DFT results

Crystal  Symmetry  Case  Theory  High-frequency dielectric constant ε_∞ used in the AMSET calculation
half-Heusler TaFeSb  F4̄3m  temperature: 900, bands: hse06, carriers: holes, doping: 19  perturbation theory (r2SCAN)  19.4